Computed values

compound, system, theory, remark, result
a-SiO2 functionalized with OH at 4.1 groups/nm², "surface O atom (bonded to Si, and to Si of the adsorbate; 0.3 Å below the adsorbate-free surface's top heavy atom; one of 2 alike) beside the adsorbed product of the step O-H* + O-SiH2I* → (O)2SiH2* + HI (earlier: SiH2I2 binds at O-H and loses I as HI), adsorbed at a surface density of 0.69 × 10¹⁴ per cm²", HSE06 ΔSCF on r²SCAN+rVV10 geometries, "its lab check passed, but had no case like this; one small patch, and a learned potential made the glass; the surface is metastable, as it has a lower form; the product may have lower forms", "core-level O 1s binding energy (from the vacuum level of the adsorbate-free surface, calibrated to one measured line) 538.33 eV; core-level O 1s binding-energy shift (relative to the substrate's own line) 0.16 eV"
(-111)-oriented monoclinic HfO2 after surface hydroxylation (2.3 × 10¹⁴ terminal and 2.3 × 10¹⁴ bridging OH groups/cm²), "O atom (bonded to H and P; donating an H bond to O; O-P 1.55 Å) of intact adsorbed BuPO3H2, adsorbed at a surface density of 0.76 × 10¹⁴ per cm²", HSE06 ΔSCF on r²SCAN+rVV10 geometries, "its lab check passed, but had no case like this; at best metastable, as a reacted form is lower", "core-level O 1s binding energy (from the vacuum level of the adsorbate-free surface, calibrated to one measured line) 537.37 eV; core-level O 1s binding-energy shift (relative to the substrate's own line) 2.17 eV"
bare α-Al2O3 (0001) substrate, "surface O atom (bonded to 2 Al, and to Si of the adsorbate; 0.5 Å above the adsorbate-free surface's top heavy atom) beside reacted SiMe2(NMe2)2 (split into C4H12NSi (on Al and O) and C2H6N (on Al)), adsorbed at a surface density of 0.73 × 10¹⁴ per cm²", r²SCAN ΔSCF on r²SCAN+rVV10 geometries, "its lab check passed, but had no case like this; other products may be lower", "core-level O 1s binding energy (from the vacuum level of the adsorbate-free surface, calibrated to one measured line) 536.52 eV; core-level O 1s binding-energy shift (relative to the substrate's own line) 1.18 eV; initial-state part of the O 1s shift (relative to the substrate's own line) 1.22 eV; final-state (screening) part of the O 1s shift (relative to the substrate's own line) -0.04 eV"